Relaxed structures from a DFT study of interstitial O near the interface of SiO2 on the polar faces of 4H-SiC

They can include metastable forms and reference structures, such as a clean host or a free molecule. Learned potentials proposed many of the starting structures, and made any amorphous part.

A periodic cell (C182H16O127Si240, charge -1, net moment 1 μB), relaxed in HSE06:
565
Lattice="10.6704 11.089 0 -11.524 11.089 0 -0.8096 0.6209 25.9901" pbc="T T T"
C 4.062 4.619 0.436
C 3.631 15.726 0.514
C 0.949 5.29 0.633
C 6.183 6.871 0.644
C -7.93 7.63 0.639
C 3.162 7.638 0.566
C -6.584 12.73 0.645
C -4.944 6.866 0.715
C -2.823 9.032 0.714
C 8.278 9.035 0.698
C 5.31 9.837 0.739
C -3.556 12.134 0.743
C 7.535 12.139 0.742
C 4.509 12.727 0.657
C -4.473 14.973 0.735
C 0.546 16.391 0.736
C 1.889 2.384 0.766
C -1.09 3.056 0.788
C -1.921 6.067 0.805
C 0.184 8.289 0.808
C -5.79 9.821 0.793
C -8.778 10.568 0.77
C 2.322 10.558 0.758
C -0.67 11.202 0.779
C 10.427 11.208 0.777
C 1.464 13.47 0.775
C -1.503 14.14 0.802
C 6.602 14.981 0.792
C -2.335 17.159 0.812
C -0.242 19.383 0.816
Si 2.721 5.843 1.038
Si -7.892 14.001 1.222
Si 3.203 13.986 1.245
Si -5.781 16.224 1.223
Si 2.326 16.944 1.182
Si -6.222 8.092 1.344
Si 4.882 8.09 1.259
Si 1.905 8.81 1.333
Si -4.061 10.33 1.285
Si 7.033 10.329 1.269
Si -4.922 13.274 1.35
Si 5.308 16.221 1.305
Si -3.67 18.413 1.34
Si 0.606 3.588 1.376
Si -2.362 4.322 1.399
Si -0.222 6.575 1.42
Si -3.243 7.322 1.36
Si -1.111 9.497 1.388
Si 4.038 11.04 1.363
Si -7.059 11.054 1.368
Si 1.039 11.746 1.389
Si -10.064 11.76 1.393
Si 6.169 13.266 1.364
Si 0.183 14.668 1.399
Si -2.786 15.411 1.391
Si -0.652 17.676 1.447
Si 1.468 19.915 1.355
Si -1.544 20.594 1.383
Si -1.887 12.455 1.511
Si 9.205 12.46 1.505
C 2.635 5.809 2.912
C 4.899 8.116 3.132
C -5.757 16.178 3.114
C 2.324 16.935 3.133
C -3.226 7.322 3.241
C -6.222 8.078 3.226
C 1.917 8.79 3.231
C -4.06 10.315 3.201
C 7.037 10.312 3.189
C -7.062 11.046 3.247
C 4.036 11.032 3.242
C -4.929 13.246 3.236
C 6.166 13.239 3.247
C -7.9 14.005 3.162
C 3.196 13.988 3.171
C 5.298 16.203 3.204
C -3.65 18.41 3.231
C 1.479 19.899 3.24
C 0.612 3.606 3.256
C -2.365 4.358 3.27
Si 4.398 6.33 3.303
C -0.232 6.571 3.279
C -1.094 9.521 3.267
C 1.046 11.75 3.268
C -10.052 11.762 3.27
C -1.919 12.479 3.344
C 9.174 12.48 3.339
C 0.197 14.696 3.275
C -2.785 15.45 3.264
C -0.647 17.663 3.298
C -1.524 20.613 3.265
Si 2.333 4.16 3.794
Si 1.51 7.037 3.826
Si -4.506 8.575 3.839
Si 6.576 8.57 3.823
Si -6.206 14.504 3.831
Si 4.884 14.476 3.847
Si 1.917 15.215 3.826
Si -4.101 16.681 3.843
Si 4.021 17.435 3.827
Si 0.21 1.903 3.918
Si -0.649 4.846 3.887
Si -3.661 5.596 3.857
Si -1.513 7.8 3.884
Si -7.491 9.318 3.867
Si 3.628 9.287 3.853
Si 0.63 10.012 3.88
Si -2.366 10.75 3.904
Si 8.723 10.753 3.896
Si -5.351 11.528 3.859
Si 5.744 11.509 3.86
Si -8.337 12.287 3.857
Si 2.763 12.262 3.855
Si -0.211 12.98 3.925
Si -3.228 13.73 3.889
Si 7.871 13.723 3.893
Si -1.079 15.933 3.891
Si 1.07 18.165 3.855
Si -1.947 18.895 3.887
Si 0.191 21.121 3.883
O 3.925 6.218 4.85
C 2.343 4.147 5.74
C -3.657 5.598 5.749
C -4.507 8.569 5.739
C 6.592 8.572 5.738
C -6.207 14.491 5.747
C 4.887 14.471 5.748
C 1.92 15.215 5.738
C -4.077 16.683 5.749
C 4.026 17.436 5.731
C 0.203 1.905 5.797
C -0.656 4.85 5.771
C 1.499 7.057 5.754
C -1.511 7.805 5.771
C -7.489 9.311 5.763
C 3.621 9.289 5.763
C 0.63 10.022 5.778
C -2.369 10.754 5.784
C 8.727 10.76 5.78
C -5.352 11.514 5.755
C 5.745 11.506 5.756
C -8.336 12.274 5.763
C 2.762 12.258 5.762
C -0.221 12.983 5.8
C -3.224 13.723 5.773
C 7.87 13.723 5.775
C -1.076 15.938 5.773
C 1.068 18.166 5.751
C -1.94 18.898 5.773
C 0.196 21.124 5.778
C 4.487 6.358 6.126
Si 0.645 3.637 6.382
Si -2.368 4.363 6.372
Si -0.211 6.576 6.373
Si -3.231 7.329 6.36
Si -6.213 8.072 6.369
Si -9.189 8.803 6.388
Si 1.916 8.781 6.386
Si -1.08 9.528 6.397
Si -4.081 10.282 6.394
Si 7.02 10.282 6.394
Si -7.059 11.036 6.388
Si 4.041 11.019 6.388
Si -10.039 11.766 6.401
Si 1.06 11.751 6.402
Si -1.943 12.484 6.385
Si 9.156 12.489 6.383
Si -4.938 13.236 6.376
Si 6.16 13.226 6.377
Si -7.912 14.002 6.384
Si 3.189 13.979 6.386
Si 0.217 14.716 6.38
Si -2.79 15.451 6.372
Si 5.303 16.202 6.36
Si 2.337 16.935 6.382
Si -0.643 17.669 6.369
Si -3.662 18.418 6.362
Si -1.513 20.624 6.397
Si 2.737 5.838 6.498
Si 4.915 8.123 6.472
Si -5.743 16.173 6.454
C -3.237 7.335 8.238
C 5.299 16.203 8.244
C -0.638 17.673 8.248
C -3.662 18.424 8.246
C 0.64 3.63 8.268
C -2.367 4.359 8.254
C -0.217 6.58 8.257
C -6.211 8.068 8.266
C 4.898 8.089 8.345
C -9.189 8.801 8.281
C 1.911 8.792 8.287
C -1.083 9.534 8.285
C -4.082 10.282 8.288
C 7.016 10.284 8.294
C -7.061 11.027 8.288
C 4.038 11.021 8.293
C -10.043 11.765 8.295
C 1.056 11.757 8.295
C -1.945 12.481 8.26
C 9.151 12.481 8.259
C -4.941 13.219 8.266
C 6.155 13.216 8.262
C -7.909 13.983 8.293
C 3.188 13.975 8.286
C 0.221 14.717 8.26
C -2.79 15.446 8.257
C -5.777 16.191 8.32
C 2.333 16.933 8.281
C -1.512 20.627 8.285
C 2.717 5.831 8.381
Si -1.938 6.118 8.827
Si -1.48 14.195 8.85
Si 6.565 14.948 8.834
Si -2.36 17.205 8.828
Si -1.058 3.105 8.851
Si -4.934 6.834 8.886
Si -7.908 7.569 8.914
Si 0.2 8.298 8.905
Si -2.799 9.047 8.901
Si -5.788 9.788 8.92
Si -8.764 10.528 8.914
Si 2.335 10.519 8.918
Si -11.759 11.269 8.907
Si -0.661 11.265 8.907
Si -3.649 12.008 8.916
Si 7.45 12.009 8.916
Si -6.641 12.747 8.942
Si 4.456 12.742 8.94
Si -9.614 13.496 8.929
Si 1.485 13.489 8.923
Si -4.519 14.938 8.871
Si 3.607 15.699 8.915
Si 0.627 16.436 8.909
Si -5.35 17.925 8.925
Si -0.228 19.392 8.9
Si -3.226 20.138 8.907
Si 1.028 5.34 8.957
Si 3.184 7.565 8.952
Si 5.315 9.801 8.959
Si -7.495 15.698 8.953
C -1.046 3.092 10.713
C -1.938 6.121 10.677
C -1.468 14.182 10.712
C -4.532 14.928 10.715
C 6.556 14.937 10.686
C -2.36 17.21 10.678
C -4.933 6.832 10.784
C -7.904 7.569 10.82
C 0.194 8.293 10.799
C -2.801 9.045 10.797
C -5.788 9.785 10.825
C -8.769 10.526 10.804
C 2.329 10.523 10.81
C -11.764 11.275 10.801
C -0.667 11.274 10.8
C -3.644 12.011 10.828
C 7.453 12.013 10.829
C -9.616 13.501 10.838
C 1.483 13.498 10.83
C 3.611 15.699 10.822
C 0.626 16.432 10.82
C -5.354 17.92 10.815
C -0.232 19.385 10.791
C -3.228 20.136 10.804
C 1.036 5.338 10.857
C 3.193 7.57 10.852
C 5.313 9.795 10.855
C -6.642 12.741 10.875
C 4.453 12.741 10.871
C -7.484 15.696 10.854
Si -2.366 4.354 11.092
Si -2.785 15.443 11.103
Si -5.326 5.094 11.385
Si -0.266 6.562 11.412
Si -3.217 7.3 11.386
Si -9.2 8.801 11.415
Si 1.895 8.801 11.431
Si -1.084 9.542 11.396
Si -4.077 10.28 11.438
Si -10.052 11.766 11.409
Si 1.046 11.764 11.408
Si -5.748 16.179 11.408
Si 2.338 16.934 11.45
Si -0.683 17.651 11.397
Si -3.637 18.39 11.4
Si -1.509 20.633 11.396
Si -1.51 1.426 11.455
Si 0.597 3.617 11.471
Si 2.759 5.842 11.471
Si -6.197 8.062 11.46
Si 4.903 8.065 11.483
Si 7.024 10.284 11.451
Si -7.075 10.999 11.48
Si 4.02 11.003 11.491
Si -1.935 12.514 11.453
Si -4.916 13.249 11.463
Si 6.179 13.254 11.45
Si -7.923 13.989 11.513
Si 3.174 13.992 11.498
Si 0.179 14.711 11.456
C -2.358 4.337 12.816
C -2.779 15.429 12.825
C -5.28 5.081 13.265
C -0.291 6.533 13.311
C -3.199 7.269 13.283
C -9.219 8.796 13.29
C 1.874 8.797 13.305
C -1.083 9.558 13.266
C -4.079 10.279 13.327
C 7.023 10.281 13.339
C -10.048 11.766 13.268
C 1.048 11.767 13.266
C -5.703 16.169 13.287
C -0.709 17.621 13.299
C -3.618 18.358 13.295
C -1.507 20.647 13.266
C -1.515 1.451 13.433
C 0.561 3.622 13.422
C 2.782 5.859 13.375
C -6.18 8.055 13.403
C 4.92 8.057 13.424
C -7.078 10.979 13.405
C 4.017 10.982 13.412
C -1.941 12.541 13.431
C -4.902 13.265 13.394
C 6.193 13.267 13.383
C 0.139 14.715 13.409
C 2.358 16.948 13.355
C -7.942 14.008 13.474
C 3.155 14.012 13.462
Si -0.907 4.792 13.85
Si -3.461 5.436 13.789
Si -1.506 7.815 13.849
Si -1.325 15.882 13.85
Si -3.881 16.525 13.802
Si -1.924 18.904 13.85
Si -2.743 2.881 13.873
Si -6.543 6.298 13.917
Si 4.555 6.298 13.934
Si 1.417 7.072 13.905
Si -10.479 10.044 13.882
Si 0.614 10.048 13.887
Si -2.37 10.775 13.928
Si 8.732 10.775 13.934
Si -3.166 13.97 13.879
Si 0.996 18.161 13.891
Si 0.223 1.87 13.997
Si 2.244 4.194 14.048
Si -4.436 8.526 13.956
Si 6.667 8.527 13.97
Si -7.543 9.214 14.03
Si 3.553 9.217 14.042
Si -5.356 11.516 13.969
Si 5.742 11.519 13.968
Si -8.364 12.234 13.966
Si 2.732 12.239 13.964
Si -0.203 12.963 13.992
Si -6.176 14.502 13.972
Si 4.921 14.504 13.957
Si 1.82 15.286 14.038
C -2.383 4.406 15.132
C -2.797 15.494 15.141
H 0.84 18.232 15.338
H 1.253 7.146 15.352
O -6.308 6.161 15.546
O -1.566 7.947 15.479
O -10.427 10.207 15.528
O 0.663 10.219 15.531
O -1.975 19.034 15.481
O 4.79 6.16 15.563
O -4.113 8.563 15.588
O 6.999 8.561 15.6
O -7.776 8.937 15.648
O -2.369 10.514 15.559
O 8.743 10.512 15.565
O -5.467 11.523 15.585
O 5.631 11.531 15.584
O -8.574 12.108 15.596
O 2.52 12.122 15.594
O -6.017 14.715 15.603
O 5.081 14.719 15.588
O 0.425 1.649 15.657
O 1.988 4.481 15.664
O 3.318 8.942 15.66
O -0.003 12.75 15.653
O 1.562 15.575 15.654
Si -2.619 9.005 16.123
Si -3.029 20.091 16.13
H -2.403 4.446 16.217
Si -9.998 11.624 16.219
Si 1.097 11.636 16.218
H -2.813 15.533 16.226
Si -6.347 16 16.528
Si 4.752 16.003 16.514
H -0.705 1.764 17.076
Si 2.391 5.135 17.096
O 2.435 6.749 17.095
Si -8.028 8.244 17.106
Si 3.068 8.245 17.116
Si -5.311 11.836 17.146
Si 5.785 11.84 17.145
H -1.134 12.855 17.082
Si 1.967 16.224 17.09
O 2.008 17.838 17.086
O -4.079 12.859 17.323
O 7.016 12.865 17.319
O -7.654 15.661 17.413
O 3.446 15.661 17.4
O -4.837 5.277 17.651
O -2.36 8.947 17.691
O -6.642 12.553 17.743
O 4.453 12.556 17.741
O -5.263 16.36 17.664
O -2.771 20.033 17.697
O -6.572 8.186 17.789
O 4.525 8.187 17.799
O -9.882 11.484 17.82
O 1.22 11.494 17.818
O -1.086 1.553 17.937
O -5.041 10.406 17.869
O 6.055 10.41 17.867
O -1.512 12.638 17.943
O -9.023 9.092 18.062
O 2.071 9.096 18.066
O 1.489 4.583 18.317
O 1.073 15.68 18.323
Si -2.923 13.243 18.383
Si 8.174 13.247 18.377
O -2.396 3.78 18.503
O -2.82 14.865 18.51
Si -5.533 9.067 18.639
Si 5.566 9.072 18.642
O -2.16 6.48 18.709
O -2.594 17.563 18.704
Si -2.721 7.987 18.933
Si -9.628 10.311 18.938
Si 1.469 10.321 18.936
Si -3.143 19.072 18.936
O -4.331 8.068 19.041
O -4.753 19.166 19.044
Si -6.986 13.302 19.141
Si 4.114 13.308 19.139
Si -5.232 5.038 19.244
O -8.548 13.687 19.263
O 2.554 13.698 19.27
Si -5.659 16.121 19.258
O -6.061 14.571 19.424
O 5.043 14.576 19.413
Si -2.414 5.071 19.481
Si -2.841 16.158 19.485
Si 1.869 3.703 19.637
O 0.057 10.022 19.647
Si 1.451 14.804 19.648
H -6.28 5.937 19.716
H -6.703 17.024 19.732
O -0.367 21.097 19.653
O -3.355 12.546 19.777
O 7.744 12.545 19.769
O -6.252 9.549 19.986
O 4.848 9.557 19.989
O -3.889 5.229 20.128
O -4.313 16.309 20.137
O 0.515 2.997 20.171
O -8.598 10.65 20.162
O 2.5 10.66 20.159
O 0.097 14.1 20.183
O -2.064 8.599 20.257
O -6.582 12.246 20.282
O 4.52 12.252 20.28
O -2.478 19.666 20.266
O -1.323 4.841 20.64
O -1.743 15.942 20.641
Si -7.049 10.759 20.672
Si 4.048 10.767 20.671
Si -1.014 9.689 20.81
Si -1.439 20.767 20.817
O 2.421 4.652 20.854
O 2.005 15.748 20.87
Si -0.521 3.586 21.281
O -1.852 10.98 21.305
O 9.234 10.965 21.299
Si 8.239 12.245 21.271
Si -2.854 12.253 21.278
Si -0.944 14.689 21.289
O -1.559 2.447 21.725
O 1.018 6.674 21.744
O -1.988 13.552 21.727
O 0.632 17.786 21.763
O -0.245 9.007 22.056
O -0.667 20.098 22.071
Si 1.643 5.235 22.159
O -6.576 10.672 22.216
O 4.517 10.683 22.217
O -4.178 12.021 22.198
O 6.912 12.03 22.188
Si 1.23 16.334 22.176
O 0.41 4.198 22.473
O -0.013 15.306 22.481
Si 0.171 7.62 22.75
Si -0.227 18.721 22.769
Si -5.471 11.52 23.065
Si 5.621 11.535 23.061
O -1.172 6.801 23.192
O -1.543 17.873 23.221
O 2.541 5.484 23.474
O 2.109 16.58 23.509
O -6.297 12.642 23.842
O 4.787 12.663 23.829
O 1.145 7.908 24.013
O 0.726 19.009 24.048
O -2.336 4.455 24.094
O -2.683 15.549 24.127
O 3.939 8.205 24.235
O -7.371 14.781 24.181
O 3.699 14.795 24.242
O -4.837 19.358 24.24
O -1.357 2.042 24.333
O -6.028 6.004 24.324
O -7.165 8.195 24.288
O -4.428 8.253 24.3
O -8.727 10.123 24.348
O 2.363 10.132 24.287
O -4.926 10.649 24.294
O 6.18 10.671 24.288
O -11.096 11.275 24.347
O -0.003 11.258 24.345
O -1.76 13.124 24.332
O -6.447 17.097 24.261
O -2.804 21.478 24.348
Si -1.572 5.871 24.449
O -2.385 10.38 24.358
O -8.891 12.679 24.376
O 2.199 12.684 24.383
Si -1.93 16.966 24.495
Si -7.825 16.25 24.567
Si 3.253 16.266 24.621
Si 2.438 8.581 24.726
Si -5.784 7.522 24.841
Si 5.328 7.529 24.777
Si -8.659 8.572 24.783
Si 7.322 9.681 24.832
Si -7.436 13.301 24.752
Si 3.654 13.298 24.765
Si -3.78 9.675 24.853
Si -9.598 11.336 24.921
Si 1.499 11.327 24.907
Si -1.464 11.633 24.909
Si 9.632 11.644 24.907
Si -2.325 3.129 25.06
Si -2.718 14.209 25.073
O -0.171 5.615 25.24
O -0.523 16.762 25.314
O -2.582 6.759 25.358
O -4.059 13.216 25.355
O 7 13.241 25.354
O -2.969 17.856 25.367
H 4.481 10.524 25.64
H -5.216 15.544 25.633
H 0.995 3.009 25.662
H -0.647 8.872 25.704
H -6.627 10.453 25.691
H 0.572 14.1 25.671
H 5.821 15.588 25.689
H -1.071 19.958 25.712
